Calculated properties

compound  case  method  remark  smallest-magnitude principal value of the ¹¹⁹Sn hyperfine tensor [MHz]  principal ¹¹⁹Sn hyperfine coupling constant of intermediate magnitude [MHz]  tin-119 hyperfine tensor eigenvalue with the largest absolute value [MHz]
tetragonal rutile tin dioxide  complex formed by interstitial H and substitutional Zn on the Sn site, charge 0, spin 1/2, about C1 symmetry, nucleus: Sn with 6 O at 2.05 to 2.08 Å, 4.8 Å from the atom with the most spin  HSE06 hybrid DFT  the isotropic part lacks core polarization  10.6  13.1  13.2